Calculated properties

1. Cd2Zn2STe3 [P3m1]: HLE16 computed bandgap energy 1.2 eV
2. Fe$_{3}$CoNi$_{2}$Ge$_{2}$ [Fmmm]: PBEsol+DMFT computed bandgap energy 0.0 eV
3. BaMgSnSe$_{4}$ [P4/nbm], constrained to the BaMgTiSe$_{4}$ lattice: RS-DDH computed bandgap energy 3.0 eV
4. Y$_{2}$VPt$_{3}$ [R$\bar{3}$m]: HSE06 computed bandgap energy 0.0 eV
5. ordered Mg$_{0.5}$Zn$_{0.5}$O [Cmmm], biaxially strained by +0.75% in the (001) plane: PBEsol computed bandgap energy 1.9 eV [measured: Mg0.5Zn0.5O (alloy): band gap = 4.5 eV (film)]
6. PdCu4Sb [F-43m], +1.12% shear strain between [001] and [110]: HSE06 computed bandgap energy 0.0 eV
7. Sr2LaTaO6 [C2/m]: HSE12 computed bandgap energy 5.6 eV
8. MgNbPt$_{2}$ [P4/mmm]: HSE06 computed bandgap energy 0.0 eV
9. Mo$_{5}$Pt [Cmmm]: HSE06 computed bandgap energy 0.0 eV
10. AlGe2Sb [I-42d], +1.6% biaxial strain in the (001) plane: LAK computed bandgap energy 0.3 eV
11. KY2F7 [Cmmm]: r²SCAN+D3(BJ)-ATM computed bandgap energy 7.4 eV
12. Pt2ZrS3Se3 [P3m1], at 2 GPa: rVV10 computed bandgap energy 0.0 eV
13. Mg$_{3}$Ga$_{2}$O$_{6}$ [R3m], biaxially strained by -0.8% in the (0001) plane: HSE06 computed bandgap energy 4.3 eV
14. LiAgCdSiSe$_{3}$Te [P1]: HSE06 computed bandgap energy 1.8 eV
15. L12 Ni$_{3}$Ge [Pm$\bar{3}$m], biaxially strained by -4.5% in the (111) plane: rVV10 computed bandgap energy 0.0 eV
16. MgCdSn2P2As2 [P1], +1.5% uniaxial strain along [100]: HSE06 computed bandgap energy 1.2 eV